Calculated properties

Formula  Space group  Functional  Formation energy [eV per atom]
monoclinic Cr$_{3}$Te$_{4}$  -  DFT-PBE  -0.17
CaMnSn  P-62m  DFT (r2SCAN)  -0.48
tetragonal NaLiCu$_{2}$S$_{2}$  P$\bar{4}$2m  hybrid DFT (HSE06)  -0.73
BaMo3Te3  P63/m  DFT (r2SCAN)  -0.73